DFT results

formula  space group  system  theory  remark  surface energy [J m-2]
SmNiBN  #129  (111) facet, spin polarization neglected  DFT-r2SCAN  -  1.42
NiAl2  #225  (110) facet, spin polarization neglected  DFT-r2SCAN  -  1.64
CaNiCo2O6  #12  (010) facet, spin polarization neglected  r²SCAN+rVV10  -  2.04
LuAP (LuAlO3)  #62  (100) facet  DFT-r2SCAN  -  1.75
Rb4ZnGa12Sb4P6  #217  (110) facet  DFT-r2SCAN  -  0.54
TiOsP  #189  (11-20) facet  r²SCAN+rVV10  -  2.36
aluminum antimonide (AlSb)  #136  (001) facet  r²SCAN+rVV10  -  0.64
BiTeSe3  #11  (111) facet  r²SCAN+rVV10  perhaps lowered by a distortion  0.19
HgAl2SnP4  #82  (211) facet  DFT-r2SCAN  -  0.79
NbTeI  #157  (0001) facet  r²SCAN+rVV10  may be polar  0.20
Cs2NaSbCl6 double perovskite  Fm-3m  (110) surface  r²SCAN+rVV10  -  0.28
silicon dicarbide (SiC2)  #131  (101) facet  DFT-r2SCAN  -  1.33
CrThAsO6  P-31c  (11-22) surface  r²SCAN+U  -  1.40
CdGa2SnP4  #82  (211) facet  r²SCAN+rVV10  -  0.94
AgGa3  Pm-3m  (110) surface  r²SCAN+rVV10  -  0.61
Li2Zn2Mo2O9  #165  (10-14) facet  DFT-r2SCAN  -  0.63